First-principles data

Q: What does HSE06 give for a defect pair of a substitutional Si impurity at the Ga site and a vacant Ga site in ZB GaAs (charge 0, spin 1, about C1 symmetry, nucleus: As with 1 Si at 2.36 Å and 2 Ga at 2.46 to 2.48 Å, 3.9 Å from the atom with the most spin) (remark: the ground state is unsure; rough, as it's sensitive to the k-mesh; the isotropic part lacks core polarization; in a test radical the isotropic part was over 25% off the all-electron value)?
A: The ⁷⁵As hyperfine principal component A1 (ordered by increasing magnitude) is 48.9 MHz, the ⁷⁵As hyperfine principal component A2 (ordered by magnitude) is 49.4 MHz and the ⁷⁵As hyperfine principal component Azz (largest in magnitude) is 73.8 MHz.